{"compound": "the reaction (EtCp)* → cyclo[C(CH2CH2)CHCHCHCH]* + H* on Ru(10-11)", "method": "rev-vdW-DF2", "remark": "not checked against measurements", "ΔE_rxn (species adsorbed separately) [eV]": -0.31}
{"compound": "the reaction CH2CCH2* + O* → CH2CCH* + OH* on Mo(111)", "method": "r²SCAN+rVV10//rev-vdW-DF2", "remark": "not checked against measurements", "ΔE_rxn (species adsorbed separately) [eV]": -0.26}